Computed values

Fe2La5B6 (space group R-3m)
functional: r2SCAN meta-GGA
nearest-neighbour spacing d(B–B): 1.82 Å
NN Fe–B separation: 2.17 Å
NN La–B separation: 2.79 Å
NN La–Fe separation: 3.22 Å

Al3CuLa2 (space group Fmmm)
functional: r2SCAN meta-GGA
NN Cu–Al separation: 2.57 Å
NN La–Al separation: 3.28 Å

AlPt2Sr (space group R-3m)
functional: r2SCAN meta-GGA
NN Pt–Al separation: 2.53 Å
NN Sr–Pt separation: 3.21 Å
NN Sr–Al separation: 3.31 Å

Ni3IrGa2 (space group P2/m)
functional: r2SCAN meta-GGA
NN Ni–Ga separation: 2.45 Å
NN Ir–Ga separation: 2.54 Å

In2Ti5Sb (space group I4/mmm)
functional: r2SCAN meta-GGA
NN Ti–Sb separation: 2.90 Å
nearest-neighbour spacing d(Ti–Ti): 2.90 Å
nearest-neighbour spacing d(In–In): 2.95 Å

C16H17BrClNO2 (space group P-1)
functional: r²SCAN+rVV10
NN H–O separation: 0.98 Å
NN C–H separation: 1.08 Å
NN C–O separation: 1.23 Å
nearest-neighbour spacing d(C–C): 1.33 Å
NN C–N separation: 1.35 Å
NN C–Cl separation: 1.82 Å

VKP2O7 (space group P21/c)
functional: r²SCAN+U
NN P–O separation: 1.50 Å
NN V–O separation: 1.94 Å
NN K–O separation: 2.73 Å

GaAg3Pd6 (space group P21/m)
functional: r2SCAN meta-GGA
NN Pd–Ga separation: 2.51 Å
nearest-neighbour spacing d(Pd–Pd): 2.70 Å
NN Pd–Ag separation: 2.74 Å

SrMgS2O8 (space group R-3)
functional: r2SCAN meta-GGA
NN S–O separation: 1.48 Å
NN Mg–O separation: 2.08 Å
NN Sr–O separation: 2.79 Å

CoCeC2 (space group Cc)
functional: r2SCAN meta-GGA
nearest-neighbour spacing d(C–C): 1.38 Å
NN Co–C separation: 1.93 Å
NN Ce–C separation: 2.67 Å

OsAg2KCl8 (space group P-1)
functional: r²SCAN+rVV10
NN Os–Cl separation: 2.31 Å
NN Ag–Cl separation: 2.54 Å
NN K–Cl separation: 3.07 Å

HgGd2C2 (space group C2/c)
functional: r2SCAN meta-GGA
nearest-neighbour spacing d(C–C): 1.34 Å
NN Gd–C separation: 2.34 Å
NN Gd–Hg separation: 3.11 Å

KEuSO4F (space group P-1)
functional: r2SCAN meta-GGA
NN S–O separation: 1.48 Å
NN Eu–F separation: 2.35 Å
NN K–F separation: 2.55 Å

ordered K0.5Li0.5AgCl2 (space group I222)
functional: r²SCAN+rVV10
NN Li–Cl separation: 2.34 Å
NN Ag–Cl separation: 2.49 Å
NN K–Cl separation: 3.16 Å

Na3Cu(NO3)(P2O7)·3H2O (space group P21/m)
functional: r2SCAN meta-GGA
NN H–O separation: 0.97 Å
NN N–O separation: 1.25 Å
NN P–O separation: 1.51 Å
NN Cu–O separation: 1.94 Å
NN Na–O separation: 2.28 Å

Rh2Zr (space group P63/mmc)
functional: r2SCAN meta-GGA
NN Zr–Rh separation: 2.59 Å
nearest-neighbour spacing d(Rh–Rh): 2.76 Å

Au4Nb (space group I4/mmm)
functional: r2SCAN meta-GGA
NN Nb–Au separation: 2.87 Å
nearest-neighbour spacing d(Au–Au): 2.92 Å

LaPdIn4Ga2 (space group P4/mmm)
functional: r2SCAN meta-GGA
nearest-neighbour spacing d(Ga–Ga): 2.39 Å
NN Pd–In separation: 2.76 Å
NN La–Ga separation: 3.46 Å

Bi3YO4Cl4 (space group Pmm2)
functional: r²SCAN+rVV10
NN Bi–O separation: 2.26 Å
NN Y–O separation: 2.30 Å
NN Y–Cl separation: 2.90 Å
NN Bi–Cl separation: 3.05 Å

Fe2RhIr3 (space group Cmcm)
functional: r2SCAN meta-GGA
NN Fe–Ir separation: 2.65 Å
NN Rh–Ir separation: 2.66 Å

PdPt2Zn3 (space group P4/mmm)
functional: r2SCAN meta-GGA
NN Pd–Zn separation: 2.64 Å
NN Pt–Zn separation: 2.65 Å

AgPdSc (space group Cmcm)
functional: r2SCAN meta-GGA
NN Sc–Pd separation: 2.70 Å
NN Pd–Ag separation: 2.90 Å

InPO4·H2O (space group P-1)
functional: r2SCAN meta-GGA
NN H–O separation: 0.98 Å
NN P–O separation: 1.51 Å
NN In–O separation: 2.08 Å

PtCa2O4 (space group Cmmm)
functional: r2SCAN meta-GGA
NN Pt–O separation: 2.06 Å
NN Ca–O separation: 2.34 Å